First-principles data

Cu3Au-type Ir3Ta; PBEsol + SOC; unscreened plasma frequency: 5.1 eV; square root of the mean-square Fermi velocity: 0.65 ×10⁶ m/s; Allen–Dynes logarithmically averaged phonon energy: 19 meV; root-mean-square phonon energy ħω_2 weighted by electron–phonon coupling: 20 meV; λ⟨ω²⟩: 82 meV²; energy below which phonons contribute 50% of the EPC constant λ: 20 meV